First-principles data

crystal  space group  system  functional  remark  surface energy [J/m²]
monoclinic Ba11Cd8Bi14 (401)  C2/m  -  r²SCAN  -  0.5
monoclinic PbSc2Te4 (001)  P2/m  -  r²SCAN  may be polar  0.5
monoclinic Sr2SiS4 (10-1)  P21  -  r²SCAN  -  0.3
orthorhombic HfGeTe3 (101)  Pnma  -  r²SCAN  -  0.1
YCu2Sb2  P4/nmm  (102) surface  r2SCAN+rVV10  perhaps lowered by a distortion  0.6
orthorhombic BaIrIn4 (102)  Pmma  -  r²SCAN  -  0.8
Ca3Al2Ge3O12 garnet (110)  -  -  r²SCAN  may be polar  2.0
cubic BaZrO3 (110)  -  -  r2SCAN+rVV10  -  1.6
tetragonal KAlTe2 (110)  I4/mcm  -  r2SCAN+rVV10  may be polar  0.9
MnGaSbO5  Pbam  (111) surface  r2SCAN+U  -  0.6
AgGaSeS  I212121  (110) surface  r²SCAN  -  0.4
hexagonal Zr5In3C (11-20)  P63/mcm  -  r²SCAN  -  1.6
cubic LiCa4B3N6 (110)  Im-3m  -  r²SCAN  may be polar  1.6
Sc3Pt2In3  P-62m  (20-21) surface  r²SCAN  -  1.3
hexagonal Sr2CrNbO6 (10-12)  P63/mmc  -  r2SCAN+U  may be polar  1.5
tetragonal AgCuHgGeTe4 (123)  I-4  -  r2SCAN+rVV10  -  0.5
triclinic LiNb2O5 (-111)  P1  -  r²SCAN  -  0.9
BaAu2Cd3  C2/m  (001) surface  r²SCAN  -  0.7
L12 TaRh3 (110)  -  -  r²SCAN  -  2.9
alpha-SrSiO3 (110)  C2/c  -  r²SCAN  -  0.9
orthorhombic CuMg14AlO16 (100)  Pmmm  -  r²SCAN  may be polar  1.0
KScW2O8  P-3m1  (10-12) surface  r2SCAN+rVV10  -  0.5
Sr4CaSi3  I4/mcm  (112) surface  r²SCAN  -  0.7
orthorhombic BaSrDy4O8 (023)  Pmc21  -  r²SCAN  -  1.2